DFT results

| crystal | symmetry | case | functional | remark | result |
|---|---|---|---|---|---|
| MgAgAs-type TiPtGe | - | Zr incorporated on the Pt sublattice (Zr_Pt), 1 of 8 replaced | MACE-MPA-0 (machine-learned potential) | - | ΔE_sub 4.75 eV |
| SrCa2Zn2Si2 (strontium calcium zinc silicide) | #166 | (11-20) slab, slab thickness = 4.2 Å | PBEsol | - | workfunction 3.06 eV |
| In7GaP7Sb | #8 | neutral vacant P site (Va_P) (site 4 of 7), supercell of 32 atoms | r2SCAN+rVV10 | - | theoretical energy of the lowest unoccupied state relative to the highest occupied state 0.000 eV |
| TiNi6Ge6 (titanium nickel germanide) | #191 | - | PBEsol | - | unit cell dimension a 5.000 Å; c-axis lattice parameter 7.688 Å; theoretical density 8.337 g cm⁻³; mean nearest-neighbour distance 2.434 Å; shortest nearest-neighbor distance 2.397 Å |
| MgPt3 intermetallic | #221 | neutral Pt antisite on the Mg site (Pt_Mg), supercell of 32 atoms | r²SCAN | - | average outward movement of the atoms coordinating the defect site -0.006 Å; displacement d_max of the most displaced host atom 0.008 Å |
| SnPtS2Te2 | #44 | - | PBEsol | - | E_form -0.29 eV/atom |
| KZn2BO3Br2 | #155 | S incorporated on the O sublattice (S_O), 1 of 12 replaced | PBEsol | - | ΔE_sub 2.84 eV |
| Zr4PtGa intermetallic | #124 | - | PET-OMat-S (machine-learned potential) | - | single-crystal elastic constant C44 48.80 GPa; polycrystalline Poisson's ratio ν (Hill average) 0.352; isotropic aggregate VP 4.331 km/s; S-wave velocity of the polycrystalline material 2.069 km/s; ΘD (elastic) 253.2 K |
| Ba3NiO5 (barium nickel oxide) | #140 | N incorporated on the O sublattice (N_O) (next to 6 Ba), 1 of 20 replaced | r²SCAN | - | N(E) within ~0.4 eV of EF 0.382 states/eV per atom; spin polarisation in the vicinity of the Fermi level -50.53 %; net spin magnetic moment per cell 13 μ_B; maximum spin magnetic moment on a single atom 1.957 μ_B |
| Ti3Se4 (titanium selenide) | #12 | (110) slab, slab thickness = 16.6 Å | r²SCAN | - | specific surface energy 0.75 J m⁻² |
| WAlO4 (tungsten aluminum oxide) | #14 | - | PBEsol | - | E_form -2.43 eV/atom |
| LaBiO2Te | P21/m | - | PBEsol | - | maximum zone-centre phonon frequency ω_max of the modelled cell 436.6 cm^-1 |
| Y2PdGe | Amm2 | - | MACE-MPA-0 (machine-learned potential) | - | E_form -0.91 eV/atom |
| SrCuF4 (strontium copper fluoride) | #140 | neutral vacant Sr site (Va_Sr), 24-atom supercell, referenced to the pure elements | SevenNet-l3i5 (machine-learned potential) | - | formation enthalpy 10.22 eV |
| SrMg2PtGa intermetallic | - | film with its surfaces parallel to the (100) planes, approximately 9 Å thick, with In on the outermost Ga sites | HSE06 | - | theoretical VBM–CBM gap 0.00 eV |
| CuAlSeTe | Cc | - | PET-OMat-S (machine-learned potential) | - | polycrystalline shear modulus in the Voigt-Reuss-Hill approximation 24.53 GPa; Young's modulus (Voigt–Reuss–Hill average) 64.26 GPa; polycrystalline Poisson's ratio ν (Hill average) 0.310; isotropic aggregate VP 4.244 km/s; S-wave velocity of the polycrystalline material 2.227 km/s; ΘD (elastic) 253.8 K |
| Mo2CrRuN4 | P3m1 | - | SevenNet-0 (machine-learned potential) | - | E_form -0.13 eV/atom |
| BeCd4Te5 (beryllium cadmium telluride) | #44 | - | PBEsol | - | theoretical min. direct gap 0.952 eV |
| BaSrZnAl intermetallic | #160 | (11-20) slab, slab thickness = 8.9 Å | r²SCAN | - | specific surface energy 0.59 J m⁻² |
| ordered Hf0.5Ti0.5N(001) slab | #141 | slab thickness = 4.4 Å | PBEsol | - | N(E) within ~0.2 eV of EF 0.525 states/eV per atom |
| TiAuAl intermetallic | #107 | (110) slab, slab thickness = 4.1 Å | r2SCAN+rVV10 | - | workfunction 4.52 eV |
| ZrTiSn intermetallic | #189 | - | PET-MAD-S 1.6 (machine-learned potential) | - | bulk modulus B 104 GPa |
| monoclinic FeAsO4 | P21/c | Co substituting for Fe, 1 in 8 | r²SCAN | not the ground state | theoretical maximum bandgap in the neighbourhood of the Fermi energy 0.996 eV; theoretical energy of the lowest unoccupied state relative to the highest occupied state 0.996 eV |
| Ca3Ru4Ge4 | I-43m | neutral Ru vacancy, 44-atom cell, from the pure elements | PBEsol | - | formation enthalpy 1.03 eV |